m-hafnium dioxide, pair made of a niobium-for-hafnium substitution and a vacant oxygen site (Nb_Hf–Va_O), charge -3, spin 1, on the O site with 3 Hf at a mean 2.08 Å, about C1 symmetry, nucleus: Hf with 6 O at 2.06 to 2.36 Å, 2.87 Å from the atom with the most spin
functional: r2SCAN on HSE06 geometries
remark: the ground state is unsure
net spin on the atom (in its Voronoi cell): 0.130 electrons